Computed values

DFT-PBEsol gives the (0001) surface of La-Co-Bi compound La3Co3Bi (P6_3/m) (film thickness 6.3 Å) a net magnetization of 0.0 Bohr magnetons per atom.

DFT-PBEsol predicts that the (11-20) surface of Ir-Co compound IrCo7 (R-3m) (film thickness 5.1 Å) has a net magnetization of 1.5 Bohr magnetons per atom.

DFT (r2SCAN) predicts that the (100) surface of HfMn2P2 (hafnium manganese phosphide) (I4/mmm) (film thickness 5.7 Å) has a net magnetization of 1.3 Bohr magnetons per atom.

DFT-PBEsol gives rutile MoO2 a net magnetization of 0.6 Bohr magnetons per atom.

r2SCAN+rVV10 gives the (001) surface of FeTi2O5 (iron titanium oxide) (Cmcm) (film thickness 5.0 Å) a net magnetization of 0.5 Bohr magnetons per atom.

hybrid DFT (HSE06) gives the LaCoGeN (100) surface (P4/nmm) (film thickness 3.8 Å) a net magnetization of 0.4 Bohr magnetons per atom.

DFT (LDA) predicts that a (100)-oriented film of Sc-Hf-Cu compound ScHfCu (ca. 8 Å thick, outermost copper exchanged for gold) has a net magnetization of 0.0 Bohr magnetons per atom.

DFT-PBEsol gives FeCuSb2O6 (R3) (remark: doubtful: a reported test of magnetic order or of stability may not show what is said of it) a net magnetization of 0.5 Bohr magnetons per atom.

hybrid DFT (HSE06) gives the (100) surface of NiNbO4 (nickel niobium oxide) (I4_1md) (film thickness 9.8 Å) a net magnetization of 0.2 Bohr magnetons per atom.

hybrid DFT (HSE06) predicts that CsRbVF2Br4 (I-4m2) has a net magnetization of 0.1 Bohr magnetons per atom.

DFT (r2SCAN) gives the Cu-Fe-Al compound Cu2Fe3Al3 (Immm) (remark: doubtful: it relaxed to a cell whose proportions differ from the given one's by over 8%) a net magnetization of 0.3 Bohr magnetons per atom.

LAK gives the Fe-Ni-Pd compound Fe3Ni2Pd3 (Cmmm) a net magnetization of 1.5 Bohr magnetons per atom.